| compound | symmetry | case | method | remark | result |
|---|---|---|---|---|---|
| monoclinic hafnium(IV) oxide | P2₁/c | point defect As_{O}, charge 0, spin 1/2, on the O site with 3 Hf at a mean 2.08 Å, about C1 symmetry, nucleus: O with 4 Hf at 2.13 to 2.33 Å, 2.98 Å from the atom with the most spin | HSE | this charge is never the stable one | principal ¹⁷O hyperfine value (smallest in size) -12.4 MHz; principal ¹⁷O hyperfine value (middle in size) -12.6 MHz; principal ¹⁷O hyperfine value (largest in size) -22.8 MHz; core-polarization part of the isotropic ¹⁷O hyperfine coupling 2.55 MHz |
| amorphous InGaZnO₄ | - | O atom (of a hydroxyl; neighbours Zn at 2.04 Å (which has 4 O), Zn at 2.09 Å (5 O), In at 2.15 Å (6 O); H at 0.987 Å; 0.99 Å from the defect) at interstitial H (charge +1; as a hydroxyl; nearest metals Zn at 2.4 Å, Zn at 2.5 Å, Zn at 2.6 Å, In at 2.7 Å and Zn at 2.9 Å), spectral broadening 1 eV, measured ZnO peak used as the energy calibration standard | LAK with a full core hole on r2SCAN geometries | such values missed their lab check; a learned potential made the glass; includes a lasting rearrangement of the glass | onset of the O K-edge absorption (where the cross-section reaches 0.25 Mb) 533.81 eV; centroid of the O K-edge absorption (over 528 to 548 eV) 539.46 eV; peak energy of the O K-edge absorption (1st of 2 peaks) 536.6 eV; peak energy of the O K-edge absorption (2nd of 2 peaks) 539.0 eV |
| amorphous oxide of In and Ga in the atomic ratio 2:1 | - | Ga atom (bonded to 4 O; 3.43 Å from the defect) at an O vacancy holding one H (charge +1; as H on metal; the missing O was bonded to 2 In and 1 Ga; nearest metals Ga at 1.9 Å, In at 2.0 Å, In at 2.1 Å, Ga at 3.4 Å and In at 3.6 Å) | r²SCAN | such values missed their lab check; a learned potential made the glass | quadrupole coupling C_Q of ⁷¹Ga -11.4 MHz; field-gradient asymmetry η 0.83 |
| Pca2₁ HfO₂ with 12.5% Al on cation sites and compensating vacancies on 3.12% of O sites, dopants filling adjacent cation planes perpendicular to the b axis in turn | - | fully relaxed Hf₂₈Al₄O₆₂ supercell | HSE | not checked against measurements | mean optical permittivity 4.23 |
| reaction H2* → 2 H* on Ru(0001) precovered with 1.9 dmpd per nm² | - | 1.59 nm² cell, dmpd: 2,4-dimethylpentadienyl | RPBE//rev-vdW-DF2 | the clean surface's cell may differ in width | energy of the transition state less that on the clean surface, both relative to the gas 0.28 eV |
| amorphous Ga₂O₃ | - | Ga atom (neighbours O at 1.81, 1.84, 1.86 and 1.95 Å; H at 1.94 Å; nearest metal Ga at 3.18 Å; 1.94 Å from the defect) at interstitial H (charge 0; as H on metal; nearest metals Ga at 1.8 Å, Ga at 1.9 Å, Ga at 2.4 Å, Ga at 2.9 Å and Ga at 3.0 Å) | r²SCAN | a learned potential made the glass; the structure isn't a minimum in HSE06; this method's Ga and In couplings were 30 to 70% too small in two measured radicals; the isotropic part lacks core polarization; this form is never the stable one in HSE06 | isotropic ⁶⁹Ga hyperfine coupling -42.5 MHz; principal ⁶⁹Ga hyperfine value (smallest in size) -32.9 MHz; principal ⁶⁹Ga hyperfine value (middle in size) -46.7 MHz; principal ⁶⁹Ga hyperfine value (largest in size) -47.8 MHz |
| a (111) superlattice of perovskite SrTiO3 and CaHfO3 | - | 2 and 2 cation planes in turn, stress-free, space group R3 | DD-PBE0 on r2SCAN+rVV10 geometries | not checked against measurements | theoretical band gap 4.90 eV |
| polar orthorhombic (Pca21) ZrO2 with Mo on 6.25% of the cation sites and compensating vacancies on 3.12% of the cation sites | - | stress-free, one quasi-random Zr29Mo2O64 cell | DFT-LDA | not checked against measurements | mean optical permittivity 5.73 |